Calculated properties

When ScGaAlN3 (space group Imm2, no. 44) is calculated with DFT (PBEsol), the hole mass (harmonic mean over directions) is 0.499 m_e, the shear modulus (Hill average) is 136.1 GPa, the Young's modulus (Hill average) is 340.4 GPa, the Poisson's ratio (Hill average) is 0.250 and the longitudinal speed of sound in a polycrystal is 8.839 km/s.
We ran r2SCAN meta-GGA on InSbS4 (space group I-4, no. 82) (remark: doubtful) and found that its hole mass (harmonic mean over directions) is 0.690 m_e.
When Au6TaNbS8 (space group P-4m2, no. 115) is calculated with BLYP, the hole mass (harmonic mean over directions) is 0.637 m_e.
When Mg5SSe4 (space group Immm) is calculated with WC, the hole mass (harmonic mean over directions) is 0.574 m_e.
We ran mBJ on Be2Sn2PAs3 (space group C2, no. 5) and found that its hole mass (harmonic mean over directions) is 0.230 m_e.
When Na2SnGeBr6 (space group R3, no. 146) is calculated with DFT (PBEsol), the hole mass (harmonic mean over directions) is 0.335 m_e, the shear modulus (Hill average) is 5.29 GPa, the Young's modulus (Hill average) is 14.17 GPa, the elastic constant C11 is 18.83 GPa and the elastic constant C12 is 11.45 GPa.
When BaPbS2 (space group Pm) is calculated with r2SCAN meta-GGA, the hole mass (harmonic mean over directions) is 0.491 m_e.
When GaAl2B2N5 (space group Cm, no. 8) is calculated with r2SCAN meta-GGA (remark: doubtful), the hole mass (harmonic mean over directions) is 0.808 m_e.
We ran r2SCAN meta-GGA on MgCdZnS3 (space group P1, no. 1) and found that its hole mass (harmonic mean over directions) is 0.505 m_e, its shear modulus (Hill average) is 23.22 GPa, its Young's modulus (Hill average) is 62.28 GPa, its Poisson's ratio (Hill average) is 0.341 and its longitudinal speed of sound in a polycrystal is 5.115 km/s.
We ran DFT (PBEsol) on Al5P2As3 (space group Cm, no. 8) and found that its hole mass (harmonic mean over directions) is 0.310 m_e.
When BaScAgSe3 (space group Cmcm, no. 63) is calculated with DFT (PBEsol), the hole mass (harmonic mean over directions) is 0.364 m_e, the shear modulus (Hill average) is 28.46 GPa, the Young's modulus (Hill average) is 72.43 GPa, the Poisson's ratio (Hill average) is 0.273 and the longitudinal speed of sound in a polycrystal is 3.902 km/s.
When Ca2PH (space group P-3m1, no. 164) is calculated with SCAN+rVV10 (remark: doubtful), the hole mass (harmonic mean over directions) is 0.994 m_e.
When Li2TlAlSe4 (space group I-4, no. 82) is calculated with DFT (PBEsol), the hole mass (harmonic mean over directions) is 0.481 m_e, the shear modulus (Hill average) is 13.97 GPa, the Young's modulus (Hill average) is 36.90 GPa, the elastic constant C11 is 44.88 GPa and the elastic constant C12 is 25.49 GPa.
We ran HSE06 hybrid DFT on LiCrSe2 (space group R3m) and found that its hole mass (harmonic mean over directions) is 0.539 m_e, its shear modulus (Hill average) is 16.59 GPa, its Young's modulus (Hill average) is 45.08 GPa, its elastic constant C11 is 112.0 GPa, its elastic constant C12 is 30.93 GPa and its elastic constant C13 is 22.06 GPa.
When Cd2HgSSe2 (space group P1, no. 1) is calculated with HSE06 hybrid DFT, the hole mass (harmonic mean over directions) is 0.264 m_e and the energy of mixing from Cd3SSe2 and Hg3SSe2 in the Cc structure is -2.501 meV/atom.
We ran r2SCAN meta-GGA on Sc2Te2Se (space group Cc, no. 9) and found that its hole mass (harmonic mean over directions) is 0.248 m_e and its energy of mixing from Sc2Se3 and Sc2Te3 in the R-3c structure is 28.22 meV/atom.